Computed values

Crystal  Method  Remark  lg(k∞/s⁻¹) at T = 200 °C  lg(k∞/s⁻¹) at T = 300 °C  lg(k∞/s⁻¹) at T = 400 °C
the gas-phase reaction SiH2I2 → SiHI + HI  transition-state theory on CCSD(T)//ωB97M-V  not checked against measurements; the saddle lies below the separated products  -12.3  -7.7  -4.4
the gas-phase reaction Al(NEtMe)3 → Al(NHMe)(NEtMe)2 + C2H4  transition-state theory on r2SCAN-D4//PBE0-D3(BJ)  not checked against measurements  -16.9  -11.6  -7.9